Computed values

transition-state theory on RPBE with PBEsol's prefactor gives a single Au adatom at an A step (with a square microfacet) of Ti(0001) (remark: the same calculation in r2SCAN+rVV10 missed its lab check on barriers) a single-path rate of terrace migration by hopping at 25 °C of 2.3e+10 s⁻¹ and a single-path rate of terrace migration by hopping at 100 °C of 5.3e+10 s⁻¹.
transition-state theory on PBEsol with r2SCAN+rVV10's prefactor predicts that a single Zn adatom at a close-packed step of Al(100) (remark: the same calculation in r2SCAN+rVV10 missed its lab check on barriers) has a single-path rate of terrace migration by hopping at 25 °C of 110 s⁻¹, a single-path rate of terrace migration by hopping at 100 °C of 15000 s⁻¹, a single-path rate of terrace migration by hopping at 250 °C of 4.4e+06 s⁻¹ and a single-path rate of terrace migration by hopping at 400 °C of 1e+08 s⁻¹.
transition-state theory on r2SCAN+rVV10 with RPBE's prefactor gives a single Hf adatom at a close-packed step of fcc Co(100) (remark: this method missed its lab check on barriers; the adatom is metastable, as it's lower once it enters or rearranges the surface) a single-path rate of terrace migration by hopping at 25 °C of 1.6e+06 s⁻¹, a single-path rate of terrace migration by hopping at 100 °C of 2.5e+07 s⁻¹, a single-path rate of terrace migration by hopping at 250 °C of 5.7e+08 s⁻¹ and a single-path rate of terrace migration by hopping at 400 °C of 3.2e+09 s⁻¹.
transition-state theory on RPBE with PBEsol's prefactor gives isolated Ag(ads) at step B (triangular microfacet) of Pd(111) (remark: the same calculation in r2SCAN+rVV10 missed its lab check on barriers; the slab's magnetism may be an artefact; only a scale, as the barrier is under 3 kT) a single-path rate of terrace migration by hopping at 25 °C of 1e+11 s⁻¹, a single-path rate of terrace migration by hopping at 100 °C of 1.7e+11 s⁻¹, a single-path rate of terrace migration by hopping at 250 °C of 3.1e+11 s⁻¹ and a single-path rate of terrace migration by hopping at 400 °C of 4.3e+11 s⁻¹.